DFT results

| Formula | Symmetry | Functional | G-modulus [GPa] | E-modulus [GPa] |
|---|---|---|---|---|
| Mg2CoIr5B2 | No. 127 | r2SCAN meta-GGA | 107 | 280 |
| NbFeGe2 | No. 55 | r2SCAN meta-GGA | 85 | 216 |
| BaTb2O4 | P21/m | r2SCAN meta-GGA | 61 | 157 |
| Li3B3Te2O12 | Ia-3d | r2SCAN meta-GGA | 97 | 246 |
| Ba2PdGeSi2 | No. 25 | r²SCAN+rVV10 | 36 | 91 |
| Y3BiO7 | No. 62 | r2SCAN meta-GGA | 71 | 180 |
| Zr5CN4 | No. 87 | r2SCAN meta-GGA | 165 | 408 |
| Na2Sn2(SO4)3 | I213 | DFT (PBEsol) | 20 | 50 |
| Sc2TaC2 | No. 164 | r2SCAN meta-GGA | 88 | 218 |
| WGe2 | No. 139 | r2SCAN meta-GGA | 154 | 365 |
| CsAsO3 | No. 14 | r²SCAN+rVV10 | 10 | 27 |
| Sr2CaONF | No. 44 | r2SCAN meta-GGA | 52 | 128 |
| CuFeMo2O8 | C2/c | r²SCAN+U | 28 | 71 |
| CsScC6Te2 | No. 11 | r²SCAN+rVV10 | 30 | 76 |
| CaIrIn4 | No. 51 | r2SCAN meta-GGA | 40 | 102 |
| NaLiGa2Te4 | No. 82 | r²SCAN+rVV10 | 9 | 24 |